[hybrid DFT (HSE06)] Cs2RbNpCl6 (space group P21/c): calculated direct band gap = 3.84 eV
[r2SCAN shifted to the HSE06 gap + SOC] NaSr2NpO6 (space group P21/c): RI at 589 nm (11° from the c axis) = 2.00, index of refraction along b at a wavelength of 589 nm = 2.00, n (λ = 589 nm, E at 23° to a) = 2.02
[r2SCAN+rVV10] double perovskite Cs2BiCuCl6 (space group Fm-3m): calculated direct band gap = 1.98 eV, calculated energy gap including spin-orbit interaction = 0.80 eV
[DFT (r2SCAN)] Ca3Au8Sb (space group R3m): ΔH_f = -0.6 eV/atom
[DFT (r2SCAN)] HfPdGa2 (space group Cmcm): size of the Pd NMR quadrupolar coupling C_Q = 73.6 MHz, highest Pd NQR frequency = 21.8 MHz, electric field gradient (EFG) V_zz at gallium nuclei = 3.49 ×10²¹ V/m², (V_xx − V_yy)/V_zz at the Ga site = 0.39, size of the Ga NMR quadrupolar coupling C_Q = 14.4 MHz, highest Ga NQR frequency = 7.39 MHz
[r2SCAN+rVV10 shifted to the HSE06 gap] Rb3NaTh3S8 (space group R-3m): direct absorption onset at α = 1 μm⁻¹ = 3.36 eV, calculated absorption onset energy minus bandgap = 0.26 eV, direct absorption onset at α = 10 μm⁻¹ = 3.73 eV, direct contribution to the absorption coefficient at 589 nm = 0.00 per μm, ideal solar cell efficiency η (thickness L = 0.5 μm, direct absorption) = 1.8 %
[DFT (r2SCAN)] Eu(BH4)2 (space group Pbcn): rate of change of the band gap with pressure = -67.8 meV/GPa, calculated bandgap volume deformation potential α_V = 1.51 eV, calculated dE_g^dir/d ln V = 1.27 eV, fractional change in magnetic moment per fractional change in volume = 0.01, incompressibility K = 22.3 GPa
[DFT (r2SCAN)] Mg2IrH7 (space group R-3m): ΔH_f = -0.4 eV/atom
[DFT (r2SCAN)] Sr2Zn3Si (space group Fmmm): abs. cross section per particle volume (small sphere in water, 400–700 nm) = 32 μm²/μm³, abs. cross section per particle volume (small sphere in water, 700–1350 nm) = 5.7 μm²/μm³
[DFT (r2SCAN)] La8AuAl2 (space group C2/m): D(E_F) = 0.83 per eV per atom
[hybrid DFT (HSE06)] Rb2PbU3O12 (space group R-3m): calculated direct band gap = 3.11 eV, calculated energy gap including spin-orbit interaction = 2.89 eV, calculated minimum vertical band gap in the presence of SOC = 2.94 eV
[DFT (r2SCAN)] pyrochlore ruthenate Eu2Ru2O7: net spin moment = 1.1 Bohr magnetons per atom
[DFT (r2SCAN)] Ag3Zn2Ga2 (space group C2/m): L* (CIELAB colour) = 90, color coordinate a* = 0.00, CIELAB b* = 0.00, chroma (C*_ab) = 0.00
[DFT (r2SCAN)] ordered TaW2.5Mo2.5 (space group C2/m): electric field gradient (EFG) V_zz at tantalum nuclei = 4.06 ×10²¹ V/m², (V_xx − V_yy)/V_zz at the Ta site = 0.94, size of the Ta NMR quadrupolar coupling C_Q = 311 MHz, highest Ta NQR frequency = 60.2 MHz
[DFT (r2SCAN)] La2Au4Zn3Sn (space group P-4m2): incompressibility = 94 GPa
[DFT (r2SCAN)] LiBeH3 (space group P-1): minimum Be–H interatomic distance = 1.39 Å, minimum Li–H interatomic distance = 1.87 Å
[r2SCAN + SOC] 6H-perovskite Ba3CaSb2O9: r2SCAN E_g w/ SOC = 4.25 eV
[DFT (r2SCAN)] Sr2AgCuF8 (space group P-1): rate of change of the band gap with pressure = -3.2 meV/GPa, calculated bandgap volume deformation potential α_V = 0.15 eV, calculated dE_g^dir/d ln V = -0.08 eV, fractional change in magnetic moment per fractional change in volume = 0.09, incompressibility K = 47.7 GPa
[r2SCAN+rVV10] NaSrIrCl6 (space group P-31c): volume = 25 Å3/atom
[hybrid DFT (HSE06)] KAg5Cl8 (space group P-1): calculated direct band gap = 0.61 eV
[DFT (r2SCAN)] Nb5VRu6 (space group Immm): Nb 4d PDOS at E_F (states/eV/Nb atom) = 0.57, V 3d PDOS at E_F (states/eV/V atom) = 0.50, Ru 4d PDOS at E_F (states/eV/Ru atom) = 0.51
[r2SCAN shifted to the HSE06 gap] SiO2 (space group P21/c): static refractive index n(0) = 1.47, optical permittivity ε_opt = 2.17, refractive index n (λ = 589 nm) = 1.48, birefringence in the long-wavelength limit = 0.002, double refraction for 589 nm light = 0.003, reciprocal dispersive power = 91 [lab value: SiO2 (amorphous, fused silica): refractive index = 1.45 (visible); SiO2 (quartz (amethyst), P3121): size of the birefringence = 0.009 (single crystal); SiO2 (α-quartz, P3121): electronic permittivity = 2.4]
[r2SCAN shifted to the HSE06 gap] Cm5Ru2O12 (space group C2/m): calculated absorption onset energy minus bandgap = 0.10 eV, direct absorption onset at α = 10 μm⁻¹ = 2.15 eV, direct contribution to the absorption coefficient at 589 nm = 8.5 per μm, ideal solar cell efficiency η (thickness L = 0.5 μm, direct absorption) = 25.5 %
[DFT (r2SCAN)] LiRh(CO3)2 (space group R-3): conduction-band effective mass = 4.10 m₀